Formula & Space group & Case & Method & DOS within ~0.4 eV of EF [states/eV per atom] \\
\hline
LaMnAl11 & P-1, triclinic & point defect Ni_Al (next to 10 Al), on 1 of 22 sublattice sites & HSE03 & 0.357 \\
Sc6SiAs2Se3 & C2/m, monoclinic & neutral point defect V_Se (site 2 of 2), 36 atoms/cell & LDA & 0.385 \\